Calculated properties

Crystal & Space group & System & Theory & Remark & Result \\
\hline
amorphous InGaZnO4 & - & Ga atom (bonded to 5 O; 3.56 Å from the defect) at an O vacancy holding one H (charge -1; as H on metal; the missing O was bonded to 2 In and 1 Zn; nearest metals In at 1.8 Å, In at 1.9 Å, Zn at 2.2 Å, Ga at 2.8 Å and Ga at 3.0 Å) & LAK on r²SCAN geometries & such values missed their lab check; a learned potential made the glass; the structure isn't a minimum in HSE06; it may ionize in a larger cell; metals trap two of the electrons, and in HSE06 such forms are almost never as stable as charge +1 & ⁷¹Ga QCC (C_Q) 13.9 MHz \\
amorphous Ga-Zn oxide (Ga:Zn = 1:1) & - & O atom (bonded to 3 Ga; 3.64 Å from the defect) at interstitial H (charge -1; as a hydroxyl; nearest metals Zn at 2.5 Å, Ga at 2.5 Å, Zn at 2.5 Å, Ga at 2.6 Å and Ga at 3.0 Å) & LAK on r²SCAN geometries & such values missed their lab check; a learned potential made the glass; metals trap two of the electrons; includes a lasting rearrangement of the glass & NQCC C_Q for ¹⁷O 4.97 MHz \\
AlCl4 surface species on a Ni2Al3(10-11) slab with aluminum termination & - & - & rev-vdW-DF2 & some starts fell apart, so it may be short-lived & d_min(Al_ads-Al_surf) 2.68 Å; d(Cl_ads–Al_surf), shortest 2.28 Å; maximum Al–Cl bond distance in the adsorbate 2.59 Å \\
intact Si-N bond near the Si4O5N2/Si interface on the (001) face & - & 0.9 Å into the Si from interface 1, total charge 0, reaction: Si-N + H2O → Si-OH + H-N & HISS + transition-state theory with a kT/h prefactor & one path at one site in one model; the bonds that change differ from those named; not checked against measurements & lg(kf/s⁻¹), ZPE-corrected, at 125 °C -37.3; lg(kf/s⁻¹), ZPE-corrected, at 400 °C -16.5; log10 of the ZPE-corrected reverse rate constant in s⁻¹ at 125 °C -19.1; log10 of the ZPE-corrected reverse rate constant in s⁻¹ at 400 °C -5.8 \\
amorphous HfO2 with a surface OH density of 6.7 nm⁻² & - & intact adsorbed SiMe3F, coverage 0.84 × 10¹⁴ cm⁻² & r²SCAN on r²SCAN+rVV10 geometries & one small patch, and a learned potential made the glass & E_vac(with adsorbate) − E_vac(without adsorbate) -0.45 eV \\
zinc-blende SiGe & F-43m & Sn on Ge's site next to a vacancy of Si, an ordered alloy, in its lowest form at each charge & DFT (r2SCAN) & not checked against measurements & min eig(Pij), elastic dipole tensor, q = -2, EF − E_VBM = 0 (positive for expansion) -21.2 eV; elastic dipole tensor, middle principal component, q = -2, EF at VBM, positive if the defect expands the lattice 1.3 eV; maximum eigenvalue of the elastic dipole tensor Pij for q = -2 and EF = E_VBM (positive = expansive) 1.3 eV \\
beta-Si3N4 (0001) (clean surface) & - & O atom (bonded to C, and to Si of the surface; one of 3 alike) of intact adsorbed W(CO)6, coverage 0.67 × 10¹⁴ cm⁻² & HSE06 ΔSCF on r²SCAN+rVV10 geometries & its lab check passed, but had no case like this; the surface is metastable, as it has a lower form & O 1s core-level binding energy (CLBE, from the surface's pre-adsorption vacuum level, aligned to one measured peak) 537.05 eV \\
V_O with 2 added H near the a-La2O3/a-SiO2 interface & - & 1.8 Å into the a-La2O3 from interface 1 & HISS & one site in one model; the defect moves or rebonds away from this site; a lower structure may be missing; the passivant doesn't stay bonded at the defect; an unsure charge correction; its depth differs with its charge; not checked against measurements & E_bind(2 H) referenced to free atoms, positive for binding, at EF = EV of a-La2O3 11.76 eV; energy required to remove 2 H as free atoms, with EF at the mid-gap of amorphous La2O3 6.41 eV \\
the reaction NH3* + O* → NH2* + OH* on Ir(111) precovered with 9.7 O per nm² & - & 1.03 nm² cell & rev-vdW-DF2 & not checked against measurements; the layer rearranges into a higher form than its reference, and a lower one may exist; the search may have missed a lower arrangement of the layer & ΔrE for separately adsorbed species 0.62 eV \\
(10-10)-cut slab of B4 (wurtzite, P63mc) AlN with 6 cationic layers and vacuum on both sides & - & 3x2 cell, bare film, La-doped at 1 Al sites, cell area 92 Å², dopants at the surface cation sites & r²SCAN on r²SCAN+rVV10 geometries & the same calculation in r2SCAN+rVV10 missed its lab check & relative energy of La at this site vs. the film center (negative if more stable here) -4.376 eV per La \\
bare GaN (10-10) substrate & - & intact adsorbed SiF4, coverage 1.01 × 10¹⁴ cm⁻² & r²SCAN on r²SCAN+rVV10 geometries & partly dissociated, with a bond stretched by over 18% & E_vac(with adsorbate) − E_vac(without adsorbate) 0.77 eV \\
rutile TiO2 & P42/mnm & Pt on Ti's site, charge +1, spin 1/2, about C1 symmetry, nucleus: Ti with 6 O at 1.82 to 2.12 Å, 2.12 Å from the atom with the most spin & PBEsol on HSE06 geometries & not checked against measurements & CQ(⁴⁷Ti) -21.8 MHz \\
O-modified TiN(100) (N → 2 O, 5.6 per nm²), initially bare & - & recoil ejection of TiO from the surface, kick along the outward normal to the group TiO as a whole with ligands that it shared with its neighbours, which has 1 Ti-N, 3 Ti-O and 1 O-Ti bonds to the surface and whose Ti is outermost, 0.71 nm² cell at 0 K, one trajectory after a recoil of 13.4 eV & r²SCAN molecular dynamics & - & magnetic moment summed over the atomic spheres of the TiO at 8.54 fs 0.00 μ_B; magnetic moment summed over the atomic spheres of the TiO at 18.08 fs 0.58 μ_B; magnetic moment summed over the atomic spheres of the TiO at 28.88 fs 0.77 μ_B; magnetic moment summed over the atomic spheres of the TiO at 39.78 fs 0.92 μ_B; magnetic moment summed over the atomic spheres of the TiO at 53.32 fs 0.90 μ_B; magnetic moment summed over the atomic spheres of the TiO at 69.94 fs 1.01 μ_B \\
amorphous oxide with a metal composition of In:Ga:Zn = 3:1:2 & - & O atom (bonded to 1 In and 3 Zn; 3.10 Å from the defect) at an O vacancy holding two H (charge 0; as two H on metals; the missing O was bonded to 1 In and 2 Zn; nearest metals Zn at 2.0 Å, In at 2.0 Å, Zn at 2.3 Å, In at 3.2 Å and Ga at 3.5 Å) & HSE06 on r²SCAN geometries & such values missed their lab check; a learned potential made the glass & NQCC C_Q for ¹⁷O 2.47 MHz \\
aqueous Si-Ge scission with OH⁻ as the etching species (Si(GeH3)(OH)2-GeH3 cluster for SiGe) & - & associative attack at 1 molar etchant, with 4 more water molecules included explicitly & PBE0-D3(BJ)/SMD//B3LYP-D4 & this method missed its lab check; the change with temperature is unreliable; ωB97M-V's barriers for Ge and SiGe are far above those from measured etch rates & log10 of the pseudo-first-order Eyring rate constant per bond in s⁻¹ at 80 °C and 1 mol/L etchant 3.5 \\
m-WO3(001)-supported Rh_2 cluster (bare support) & - & no reaction with the surface & DFT (PBEsol) & the same calculation in r2SCAN+rVV10 missed its lab check; an atom lies within the surface & energy difference between heaped or upright and flat-lying structures (former minus latter) -0.19 eV \\
third intermediate in the aqueous cleavage of the Ti-O bond of Ti(OH)3-OSi(OH)3 (a cluster model of a silicate of Ti) by H2O2 (keeping its O-O bond) & - & 3 further explicit waters, etchant at 1 mol/L, a path on which the metal first binds the new group; at this point: with the bond whole and a new group other than water on the metal & B3LYP-D4/C-PCM & - & internuclear distance of the scissile Ti–O bond to the leaving group 1.857 Å \\
bond-breaking step CH3NH* → CH3* + NH* on the Mo/Si-terminated (110) slab of tetragonal MoSi2 & - & - & harmonic transition-state theory on optB88-vdW//rev-vdW-DF2 & the same calculation in rev-vdW-DF2 missed its lab check on barriers & lg(k_fwd/s⁻¹) at 200 °C -2.6; lg(k_fwd/s⁻¹) at 300 °C 0.2; lg(k_fwd/s⁻¹) at 400 °C 2.2; common logarithm of the rate constant of the back reaction in s⁻¹ per site, at 300 °C and unit coverages -5.6 \\
an O vacancy with added F near the interface of amorphous ZrO2 on amorphous SiO2 & - & 0.3 Å into the amorphous ZrO2 from interface 1 & DFT (r2SCAN) & one site in one model; a lower structure may be missing; not checked against measurements & dissociation energy for release of a free F atom, EF = E_VBM of a-ZrO2 3.82 eV; Eb(F) at EF = midgap of a-ZrO2 (vs. free F atom, Eb > 0 means bound) 5.81 eV \\
a-Zn2SiO4 & - & reaction Si-O + H2 → Si-H + H-O of one molecule with one Si-O bond, for cleavage of one typical Si–O bond of length 1.6 Å, Si center bound to 4 O, departing O bound to 1 Si and 2 Zn, angles at O of 96° and 149° to the bond & r²SCAN+rVV10 & this method missed its lab check on reaction energies; a learned potential made the glass; other bonds change too; the search is unsure in glasses with a metal; reducing the cations instead may be far more favourable; the attacked bond doesn't fully break & reaction energy relative to the gas-phase molecule and the pristine glass (negative = exothermic) 1.08 eV \\
pristine C54 TiSi2(001) & - & N atom (bonded to 2 C and Zr, and to Ti of the surface; one of 3 alike) of intact adsorbed Zr(NMe2)4, coverage 0.64 × 10¹⁴ cm⁻² & RPBE ΔSCF on r²SCAN+rVV10 geometries & its lab check passed, but had no case like this; the thin slab distorts; the surface is metastable, as it has a lower form; a bond of the surface opens & N 1s core-level binding energy (CLBE, Fermi-level reference, aligned to one measured peak) 398.72 eV \\
ordered AlSb0.125As0.875 & F-43m & Au_Al, ordered alloy, 16e, local environment 3As+1Sb, average bond 2.49 Å & r²SCAN with HSE06 band edges & - & zero-phonon line energy E_ZPL for capture of an electron by the defect with charge 0 0.96 eV; reorganization energy for electron capture by the q = 0 defect 0.13 eV; ⟨ħω⟩ (e⁻ capture, initial q = 0) 33 meV; lower bound on the Huang–Rhys factor S for electron capture in charge state 0 3.8; classical CC-diagram barrier to nonradiative electron trapping by a defect of charge 0 1.38 eV; PL FWHM (300 K, electron capture, initial charge 0) 0.20 eV \\
O vacancy with 2 N in place of 2 O beside it near the interface of amorphous Al2O3 on ZnO(11-20) & - & 0.5 Å into the a-Al2O3 from interface 1 & hybrid DFT (HSE06) & one site in one model; shallow levels aren't counted; a nearby site is lower; a lower state of another sort isn't counted & lowest-energy charge state with the Fermi level at the ZnO valence band edge 2 e; most stable defect charge when the Fermi energy is at the bottom of the ZnO conduction band 0.00 e \\
ZnS & F-43m & O on S's site at the intrinsic stacking fault on (111), defect charge of 0 & DFT (r2SCAN) & - & net atomic charge of O from Bader analysis, site nearest the fault plane -1.27 e; distance between oxygen and its closest atom, for O on the site nearest the fault plane 2.053 Å; QTAIM charge of O at a site remote from the fault -1.27 e; nearest-neighbor distance of O far from the fault 2.052 Å; defect relaxation volume away from the fault, in the bulk-like region -18.9 Å3 \\
perovskite-type SrZrO3 in which scandium replaces 1 of the zirconium atoms and fluorine replaces 1 of the oxygen atoms in 8 formula units & - & most favorable arrangement found, cell and ions relaxed, space group P1, pseudo-cubic axes with a ≤ b ≤ c, monodomain fixed-strain response at 0 K & r²SCAN+rVV10 with PBEsol's Born charges and ε∞ & not checked against measurements; the cell is polar, so this may be a frozen ferroelectric's response & relative permittivity εr in the c direction from the D–E chord between ±1 MV/cm 32.2; change in c-axis polarization on applying 1 MV/cm along c with the stiffer polarity 2.76 μC cm⁻²; Wst at 1 MV/cm (along c, stiffer sense) 1.37 J/cm³; electric polarisation induced by a 1 MV/cm field in the more polarisable sense of the c axis 2.77 μC cm⁻²; U_stored (E = 1 MV/cm, E ∥ c, softer polarity) 1.38 J/cm³ \\
diamond (C) & - & Be_C–O_C center, q = -1, point group Cs & RPBE at r²SCAN's lattice & - & average O–C bond length over 2 bonds to the defect O 1.464 Å; bond length r(Be–O) in the defect centre 1.615 Å \\
AuAl2 & Fm-3m & dissolved W, rich limits set by the pure elements or spontaneous vacancies, ignoring other compounds & DFT (r2SCAN) & this method missed its lab check & Q (V_Al mechanism, equilibrium, Au-rich, from the most stable site) 2.59 eV; Al-rich equilibrium activation enthalpy of diffusion via V_Al, with its most stable site as the zero of energy 4.27 eV \\
amorphous SiO2 surface with 4.1 OH groups per square nanometer & - & reaction O-H* + O-GeMe3* → (O)2GeMe2* + CH4 (later ligand exchange; following O-H* + GeMe4 → O-GeMe3* + CH4; the grafted Ge is bonded to one O of the surface), computational cell spanning 1.45 nm^2 & r²SCAN+rVV10 & one patch of a glass that a learned potential made; charges from the smooth valence density & net Bader charge of the reacting O at the TS -1.51 e; net Bader charge of the reacting H at the TS 0.20 e; net Bader charge of the reacting Ge at the TS 1.82 e; net Bader charge of the reacting C at the TS -0.26 e \\
OH⁻ attack on SiH2(OH)-H in water leading to Si–H cleavage & - & associative attack at 1 molar etchant, with 3 more water molecules included explicitly & PBE0-D3(BJ)/SMD//B3LYP-D4 & this method missed its lab check & free energy of the pre-reaction complex with respect to the isolated reactants at 25 °C -12.5 kJ mol⁻¹; ΔG‡(TS1) vs. separated reactants (Si–O formation + H transfer, 25 °C) 43.2 kJ mol⁻¹; G_rel of the 1st intermediate (adduct, T = 25 °C, referenced to separated reactants) 16.7 kJ mol⁻¹; ΔG‡(TS2) with respect to the separated reactants for Si–H bond scission at 25 °C 43.4 kJ mol⁻¹; Gibbs free energy change at 25 °C from the separated reactants to the second intermediate, with the bond broken and a new group bonded to the central atom 10.8 kJ mol⁻¹; ΔG‡ for H transfer via TS3 measured from the separated reactants at 25 °C 11.0 kJ mol⁻¹ \\
vacuum-separated ZrO2 (101) slab containing 8 cation planes and constructed from the non-centrosymmetric orthorhombic structure (space group Pca2_1) & - & P ∥ c, NH2⁻(ads) on the P+ face and H⁺(ads) on the P− face, 1 of each per 37 Å² cell & r²SCAN+rVV10 & not checked against measurements; the bare film is only metastable; sensitive to the arrangement of H & ionisation energy change ΔIE from the bare film (bulk band-edge reference, two-face average) -0.53 eV \\
GaP & - & Cr_Ga, defect conc. 1E20/cm3, q = -1, 4 unpaired e⁻, excl. free-carrier scattering & HSE06 (partly with r²SCAN force constants) + T-matrix and Boltzmann transport & the same calculation in r2SCAN missed its lab check on dopants that give free carriers; the defect's scattering is probably a little low; leaves out scattering by the defect's spin or reorientation; rough, as its electronic state depends on the k-points & phonon thermal conductivity at room temperature with mean free paths limited to 20 nm by boundary scattering 6.41 W m-1 K-1; phonon thermal conductivity at room temperature with mean free paths limited to 100 nm by boundary scattering 12.7 W m-1 K-1; phonon thermal conductivity at room temperature with mean free paths limited to 1000 nm by boundary scattering 19.4 W m-1 K-1 \\
TiSi & Pnma & zirconium diffusing by the vacancy mechanism, replacing titanium, paired with a titanium vacancy, with b < c < a & optB86b-vdW on r²SCAN geometries & not checked against measurements; activation energies built on it missed their lab check & Em along [010] 3.41 eV; upper bound on the barrier to 3D long-range migration, Em 3.89 eV; highest transition-state energy among the impurity hops, referenced to the ground-state impurity–vacancy complex 3.13 eV \\